| Compound | Space group | Case | Functional | Remark | Result |
|---|---|---|---|---|---|
| alpha-Al₂O₃ | R3̄c | Si-C pair (Si_Al–C_Al), charge -1, C1 symmetry, local vibrational mode: the 2nd highest of 5 | r²SCAN | its lab check passed, but had no case like this | change in harmonic wavenumber when the defect's carbon-12 atom is replaced by carbon-13 -1.0 cm^-1; harmonic vibrational frequency shift on substituting ³⁰Si for the defect's ²⁸Si -13.7 cm^-1 |
| TiB₂ | P6/mmm | Pt diffusion via vacancies, on Ti's site, paired with a vacancy of Ti | r²SCAN | not checked against measurements; may not be converged with the cell's size | solute–vacancy binding energy (positive = attractive) 0.67 eV |